{"compound": "TlMgBiI6", "space_group": "P312, No. 149", "method": "MACE-MPA-0 (machine-learned potential)", "remark": "without LO-TO splitting", "top zone-centre optical mode [cm^-1]": 188}
{"compound": "COTe", "space_group": "R3m, No. 160", "system": "external pressure of 2 GPa", "method": "PBEsol+D3", "remark": "without LO-TO splitting", "top zone-centre optical mode [cm^-1]": 1922}
{"compound": "Sc3O", "space_group": "P63/mcm, No. 193", "method": "DFT (PBEsol)", "remark": "without LO-TO splitting", "top zone-centre optical mode [cm^-1]": 552}
{"compound": "MnFe3Ga4", "space_group": "P4/mmm", "method": "MACE-MPA-0 (machine-learned potential)", "remark": "without LO-TO splitting", "top zone-centre optical mode [cm^-1]": 222}
{"compound": "Ir3PdNi4", "space_group": "Pmm2, No. 25", "method": "PET-OMat-S (machine-learned potential)", "remark": "without LO-TO splitting", "top zone-centre optical mode [cm^-1]": 252}
{"compound": "Mg2ZrRu4Ge", "space_group": "P4/mmm, No. 123", "method": "MACE-MPA-0 (machine-learned potential)", "remark": "without LO-TO splitting", "top zone-centre optical mode [cm^-1]": 305}
{"compound": "Mn2Hf3Si4", "space_group": "C2/m, No. 12", "method": "PET-OMat-S (machine-learned potential)", "remark": "without LO-TO splitting", "top zone-centre optical mode [cm^-1]": 464}
{"compound": "YHg2Al2", "space_group": "I4/mmm", "method": "PET-MAD-S 1.6 (machine-learned potential)", "remark": "without LO-TO splitting", "top zone-centre optical mode [cm^-1]": 273}
{"compound": "TiMoS3Se", "space_group": "R3m, No. 160", "method": "GFN1-xTB (tight binding)", "remark": "doubtful: it relaxed to a cell whose proportions differ from the given one's by over 8%; without LO-TO splitting", "top zone-centre optical mode [cm^-1]": 356}
{"compound": "NbCr4Al3", "space_group": "P4/mmm, No. 123", "method": "rVV10", "remark": "without LO-TO splitting", "top zone-centre optical mode [cm^-1]": 326}
{"compound": "Ru8Al", "space_group": "I4/mmm, No. 139", "method": "PET-OMat-S (machine-learned potential)", "remark": "without LO-TO splitting", "top zone-centre optical mode [cm^-1]": 360}
{"compound": "MgY2HfO6", "space_group": "R3, No. 146", "method": "SevenNet-l3i5 (machine-learned potential)", "remark": "without LO-TO splitting", "top zone-centre optical mode [cm^-1]": 648}
{"compound": "SrNiCuZn", "space_group": "R3m, No. 160", "method": "DFT (PBEsol)", "remark": "without LO-TO splitting", "top zone-centre optical mode [cm^-1]": 248}
{"compound": "CsAlTe2", "space_group": "C2/c, No. 15", "method": "DFT (PBEsol)", "remark": "without LO-TO splitting", "top zone-centre optical mode [cm^-1]": 355}
{"compound": "ScTiPd6", "space_group": "P4/mmm, No. 123", "method": "PET-OMat-S (machine-learned potential)", "remark": "without LO-TO splitting", "top zone-centre optical mode [cm^-1]": 230}
{"compound": "KAu2AsO4", "space_group": "I222, No. 23", "method": "DFT (PBEsol)", "remark": "without LO-TO splitting", "top zone-centre optical mode [cm^-1]": 695}
{"compound": "KIrSe2", "space_group": "P-3m1, No. 164", "method": "SevenNet-0 (machine-learned potential)", "remark": "without LO-TO splitting", "top zone-centre optical mode [cm^-1]": 184}
{"compound": "LaTi7O12", "space_group": "Im-3", "method": "MACE-MPA-0 (machine-learned potential)", "remark": "without LO-TO splitting", "top zone-centre optical mode [cm^-1]": 469}
{"compound": "LaAlO", "space_group": "P4/nmm, No. 129", "method": "DFT (PBEsol)", "remark": "without LO-TO splitting", "top zone-centre optical mode [cm^-1]": 453}
{"compound": "RuAs4", "space_group": "C2221", "method": "SevenNet-l3i5 (machine-learned potential)", "remark": "without LO-TO splitting", "top zone-centre optical mode [cm^-1]": 269}
{"compound": "TaHg3", "space_group": "P-6m2, No. 187", "method": "DFT (PBEsol)", "remark": "without LO-TO splitting", "top zone-centre optical mode [cm^-1]": 156}
{"compound": "Co2FePtNi2", "space_group": "P4mm, No. 99", "method": "MACE-MPA-0 (machine-learned potential)", "remark": "without LO-TO splitting", "top zone-centre optical mode [cm^-1]": 235}
{"compound": "PtAl4Ga", "space_group": "P4/mmm", "method": "PET-OMat-S (machine-learned potential)", "remark": "without LO-TO splitting", "top zone-centre optical mode [cm^-1]": 327}
{"compound": "PbGe2Si3N8", "space_group": "Pm, No. 6", "method": "MACE-MPA-0 (machine-learned potential)", "remark": "without LO-TO splitting", "top zone-centre optical mode [cm^-1]": 855}
{"compound": "Ta2FeIr2NiZn2", "space_group": "P-4m2, No. 115", "method": "PET-OMat-S (machine-learned potential)", "remark": "without LO-TO splitting", "top zone-centre optical mode [cm^-1]": 231}
{"compound": "ScMnGe", "space_group": "I4/mmm, No. 139", "method": "SevenNet-l3i5 (machine-learned potential)", "remark": "without LO-TO splitting", "top zone-centre optical mode [cm^-1]": 289}
{"compound": "Fe3CuN", "space_group": "Pm-3m", "method": "DFT-LDA", "remark": "without LO-TO splitting", "top zone-centre optical mode [cm^-1]": 592}
{"compound": "Bi4As2S3", "space_group": "P-3m1, No. 164", "method": "SevenNet-l3i5+D3(BJ) (machine-learned potential)", "remark": "without LO-TO splitting", "top zone-centre optical mode [cm^-1]": 260}
{"compound": "YCuCoGe2", "space_group": "I-4m2, No. 119", "method": "MACE-MPA-0 (machine-learned potential)", "remark": "without LO-TO splitting", "top zone-centre optical mode [cm^-1]": 233}
{"compound": "C2H12F6N2Si", "space_group": "C2/c", "system": "at 3 GPa", "method": "r2SCAN+D3(BJ)", "remark": "without LO-TO splitting", "top zone-centre optical mode [cm^-1]": 3473}
{"compound": "BaMg2Ni3", "space_group": "P4/mmm, No. 123", "method": "PET-OMat-S (machine-learned potential)", "remark": "without LO-TO splitting", "top zone-centre optical mode [cm^-1]": 304}
{"compound": "Rb2AgAuH6", "space_group": "I4/mmm, No. 139", "method": "DFT (PBEsol)", "remark": "without LO-TO splitting", "top zone-centre optical mode [cm^-1]": 1797}